Simulation summary

Crystal & Symmetry & Method & Remark & Result \\
\hline
LaNiSi$_2$ & Cmcm & r²SCAN & - & calculated density 5.85 g/cm^3; atomization energy per atom 5.31 eV atom⁻¹; Fermi-level density of states 0.412 per eV per atom \\
TmTa3O6 & R32 & HSE & 4f levels left out & computed direct gap E$_g$^dir 2.72 eV \\
CsRbS & F$\bar{4}$3m & r²SCAN & - & volume per atom 42.7 Å3/atom \\
Cs$_2$NbOBr$_5$ & I4mm & r²SCAN & - & calculated density 4.08 g/cm^3; signed distance to the hull of all other phases (positive above) -8 meV per atom; atomization energy per atom 3.73 eV atom⁻¹ \\
NaBe2NF2 & P-3m1 & r2SCAN+rVV10 & - & volume per atom 8.6 Å3/atom \\
LaSb$_3$F$_{12}$ & R3m & r2SCAN+D3 & - & ΔH$_f$ -2.94 eV atom⁻¹ \\
Mn(AsF6)2 & R-3 & r2SCAN+U & - & magnetization M 0.00 Bohr magnetons per atom \\
YMgB$_8$ & Cmmm & r²SCAN & - & calculated density 3.35 g/cm^3; signed distance to the hull of all other phases (positive above) 62 meV per atom; atomization energy per atom 5.89 eV atom⁻¹; Fermi-level density of states 0.11 per eV per atom \\